{"compound": "Mg2Rh5SiB2", "space_group": "P4/mbm", "method": "r2SCAN meta-GGA", "unscreened plasma energy of the conduction electrons [eV]": 2.99, "lowest of the three principal unscreened plasma energies [eV]": 2.64, "position of the lowest plasmon resonance [eV]": 20.75, "solar-weighted absorptance of an optically thick sample [%]": 48, "luminous transmittance of a 10 nm thick film [%]": 28, "bandwidth of hyperbolic dispersion [eV]": 0.00}
{"compound": "Sr2RhP", "space_group": "R3m", "method": "r2SCAN+rVV10", "unscreened plasma energy of the conduction electrons [eV]": 3.56, "lowest of the three principal unscreened plasma energies [eV]": 0.55, "position of the lowest plasmon resonance [eV]": 11.37, "Q_LSP (−ε′/ε″) at 633 nm": 0.24, "solar-weighted absorptance of an optically thick sample [%]": 46, "luminous transmittance of a 10 nm thick film [%]": 53}
{"compound": "SrLaPt2Zn2", "space_group": "P-3m1", "method": "r2SCAN meta-GGA", "unscreened plasma energy of the conduction electrons [eV]": 4.35, "lowest of the three principal unscreened plasma energies [eV]": 3.37, "position of the lowest plasmon resonance [eV]": 11.81, "Q_LSP (−ε′/ε″) at 633 nm": 0.65, "solar-weighted absorptance of an optically thick sample [%]": 41, "luminous transmittance of a 10 nm thick film [%]": 41}
{"compound": "MgCuZn", "space_group": "Imma", "method": "r2SCAN meta-GGA", "unscreened plasma energy of the conduction electrons [eV]": 6.55, "lowest of the three principal unscreened plasma energies [eV]": 6.28, "position of the lowest plasmon resonance [eV]": 12.24, "Q_LSP (−ε′/ε″) at 633 nm": 0.99, "solar-weighted absorptance of an optically thick sample [%]": 26, "luminous transmittance of a 10 nm thick film [%]": 24}
{"compound": "Sn6SbTe3S2", "space_group": "C2/m", "method": "r2SCAN+rVV10", "unscreened plasma energy of the conduction electrons [eV]": 3.33, "lowest of the three principal unscreened plasma energies [eV]": 3.13, "position of the lowest plasmon resonance [eV]": 15.24, "Q_LSP (−ε′/ε″) at 633 nm": 0.11, "solar-weighted absorptance of an optically thick sample [%]": 36, "luminous transmittance of a 10 nm thick film [%]": 11}
{"compound": "Ba2BiSb2", "space_group": "P4/mbm", "method": "r2SCAN+rVV10", "unscreened plasma energy of the conduction electrons [eV]": 2.98, "lowest of the three principal unscreened plasma energies [eV]": 2.34, "position of the lowest plasmon resonance [eV]": 10.46, "solar-weighted absorptance of an optically thick sample [%]": 53, "luminous transmittance of a 10 nm thick film [%]": 33, "bandwidth of hyperbolic dispersion [eV]": 0.00}
{"compound": "Ba5Te4I", "space_group": "Immm", "method": "r2SCAN+rVV10", "unscreened plasma energy of the conduction electrons [eV]": 2.40, "lowest of the three principal unscreened plasma energies [eV]": 2.28, "position of the lowest plasmon resonance [eV]": 1.10, "width Δ(ħω) of the transparency band above the plasmon [eV]": 1.77, "solar-weighted absorptance of an optically thick sample [%]": 77, "luminous transmittance of a 10 nm thick film [%]": 94}
{"compound": "PtB", "space_group": "R-3m", "method": "r2SCAN meta-GGA", "unscreened plasma energy of the conduction electrons [eV]": 3.93, "lowest of the three principal unscreened plasma energies [eV]": 2.41, "solar-weighted absorptance of an optically thick sample [%]": 48, "luminous transmittance of a 10 nm thick film [%]": 31, "average imaginary part of the interband relative permittivity (800–2500 nm)": 26}